When the neutral nitrogen self-interstitial (N_i) in WN (tungsten mononitride) [P6_3mc] (36 atoms/cell) is calculated with r2SCAN, the near-Fermi-level density of states (DOS, window half-width ≈ 0.4 eV) is 0.493 states/eV per atom.
We ran LDA on SnGe3 [P3m1] and found that its near-Fermi-level density of states (DOS, window half-width ≈ 0.4 eV) is 0.115 states/eV per atom.
We ran PBE on copper incorporated on the lithium sublattice (CuLi) in LiSr4Mg [I422] (1 out of 4) and found that its near-Fermi-level density of states (DOS, window half-width ≈ 0.4 eV) is 0.976 states/eV per atom.
We ran LDA on a neutral Ru-on-Al antisite in NbRu2Al [Fm-3m] (32-atom cell) and found that its near-Fermi-level density of states (DOS, window half-width ≈ 0.4 eV) is 0.346 states/eV per atom.
We ran LDA (VWN) on InGeSbTe4 [R3m] and found that its near-Fermi-level density of states (DOS, window half-width ≈ 0.4 eV) is 0.323 states/eV per atom.
We ran r2SCAN+D3(BJ)-ATM on zirconium incorporated on the hafnium sublattice (ZrHf) in FeB-type hafnium monosilicide [Pnma] (1 out of 16) and found that its near-Fermi-level density of states (DOS, window half-width ≈ 0.4 eV) is 0.256 states/eV per atom.
We ran LDA on CoNi3Si8 [C2/m] and found that its near-Fermi-level density of states (DOS, window half-width ≈ 0.4 eV) is 0.213 states/eV per atom.
We ran PBEsol on a neutral Sn-on-Si antisite (next to 3 C) in Sn2Si3C4Ge [Cm] (30-atom cell) and found that its near-Fermi-level density of states (DOS, window half-width ≈ 0.4 eV) is 0.117 states/eV per atom.
We ran PBEsol on chlorine incorporated on the oxygen sublattice (ClO) (next to 2 Zr) in Ba2ZrNbO6 [P4/mmm] (16.7% Cl doping) and found that its near-Fermi-level density of states (DOS, window half-width ≈ 0.4 eV) is 0.345 states/eV per atom.
When C15 ZrV2 [Fd-3m] is calculated with LDA (remark: doubtful), the near-Fermi-level density of states (DOS, window half-width ≈ 0.4 eV) is 1.795 states/eV per atom.
We ran PBEsol on a neutral vacant silicon site (VSi) in Zr3Cu4Si2 [P31m] (27 atoms/cell) and found that its near-Fermi-level density of states (DOS, window half-width ≈ 0.4 eV) is 0.530 states/eV per atom.
When ZrSnSe4 [P2/m] is calculated with LDA, the near-Fermi-level density of states (DOS, window half-width ≈ 0.4 eV) is 0.269 states/eV per atom.
We ran TPSS on Cu (copper) [Fm-3m] and found that its near-Fermi-level density of states (DOS, window half-width ≈ 0.4 eV) is 0.293 states/eV per atom.
When gallium incorporated on the silicon sublattice (GaSi) (next to 2 As and 2 P) in Be2Si2As3P [Pm] (1 out of 8) is calculated with RPBE, the near-Fermi-level density of states (DOS, window half-width ≈ 0.4 eV) is 0.112 states/eV per atom.
When substitutional tin (SnIn) (site 2 of 2) in In (indium metal) [P6_3/mmc] (2.78% Sn doping) is calculated with PBE+D3(BJ), the near-Fermi-level density of states (DOS, window half-width ≈ 0.4 eV) is 0.470 states/eV per atom.
When Pd substituting for Co in RuCoAl2 [R-3m] (1 in 8) is calculated with PBEsol, the near-Fermi-level density of states (DOS, window half-width ≈ 0.4 eV) is 0.567 states/eV per atom.
We ran PW91 on Be2YTaSi2 [P-3m1] and found that its near-Fermi-level density of states (DOS, window half-width ≈ 0.4 eV) is 0.217 states/eV per atom.
When CdSnSb2 [R3m] is calculated with PBE, the near-Fermi-level density of states (DOS, window half-width ≈ 0.4 eV) is 0.227 states/eV per atom.
We ran r2SCAN+rVV10 on a neutral palladium-on-silicon antisite defect (PdSi) (next to 4 Pd and 5 Pt) in PtPdSi [Amm2] (36 atoms/cell) and found that its near-Fermi-level density of states (DOS, window half-width ≈ 0.4 eV) is 0.316 states/eV per atom.
We ran LDA (VWN) on HfMo2Nb2C5 [Imm2] and found that its near-Fermi-level density of states (DOS, window half-width ≈ 0.4 eV) is 0.451 states/eV per atom.
We ran r2SCAN on RuNiAgAl2 [I4mm] and found that its near-Fermi-level density of states (DOS, window half-width ≈ 0.4 eV) is 0.478 states/eV per atom.
We ran optB88-vdW on C substituting for N (next to 3 Hf and 3 Ti) in Hf2Ti3N5 [R-3m] (20% C) and found that its near-Fermi-level density of states (DOS, window half-width ≈ 0.4 eV) is 0.352 states/eV per atom.
When Ti3Co2NiGe3 [Amm2] is calculated with PBE, the near-Fermi-level density of states (DOS, window half-width ≈ 0.4 eV) is 0.809 states/eV per atom, the spin polarization P close to the Fermi level is -0.13 % and the largest single-site spin moment (m_max) is 0.377 μB.
We ran PBE on a neutral vacant silver site (VAg) (site 2 of 3) in AuAg5 [P-3m1] (24 atoms/cell) (remark: doubtful) and found that its near-Fermi-level density of states (DOS, window half-width ≈ 0.4 eV) is 0.258 states/eV per atom.
We ran r2SCAN on platinum incorporated on the ruthenium sublattice (PtRu) in RuCuAl4 [P4/nmm] (1 out of 4) and found that its near-Fermi-level density of states (DOS, window half-width ≈ 0.4 eV) is 0.388 states/eV per atom.
We ran LDA on magnesium incorporated on the mercury sublattice (MgHg) in PtHg4 [Im-3m] (5% Mg doping) and found that its near-Fermi-level density of states (DOS, window half-width ≈ 0.4 eV) is 0.079 states/eV per atom.
When aluminum incorporated on the cadmium sublattice (AlCd) in PbCdTe2 [R-3m] (25% Al doping) is calculated with LDA, the near-Fermi-level density of states (DOS, window half-width ≈ 0.4 eV) is 0.216 states/eV per atom.
When a neutral vacant aluminum site (VAl) (site 4 of 5) in BaSrAl7Ge [P4mm] (30 atoms/cell) is calculated with PBE, the near-Fermi-level density of states (DOS, window half-width ≈ 0.4 eV) is 0.364 states/eV per atom.
We ran r2SCAN on orthorhombic palladium monogermanide(010) (5.3 Å thick) and found that its near-Fermi-level density of states (DOS, window half-width ≈ 0.4 eV) is 0.423 states/eV per atom.
We ran LDA on V3Al3Bi2Sb [C2] and found that its near-Fermi-level density of states (DOS, window half-width ≈ 0.4 eV) is 0.623 states/eV per atom, its spin polarization P close to the Fermi level is 8.36 %, its largest single-site spin moment (m_max) is 0.496 μB and its alloy formation enthalpy from the P3112 parent compounds VAlBi and VAlSb is 6.286 meV per atom.
When tungsten incorporated on the tantalum sublattice (WTa) (site 1 of 2) in ordered Ta0.6Nb0.4C [C2/m] (16.7% W doping) is calculated with WC, the near-Fermi-level density of states (DOS, window half-width ≈ 0.4 eV) is 0.343 states/eV per atom.
We ran r2SCAN on a neutral N interstitial in Zr4CN3 [C2/m] (32-atom cell) and found that its near-Fermi-level density of states (DOS, window half-width ≈ 0.4 eV) is 0.237 states/eV per atom.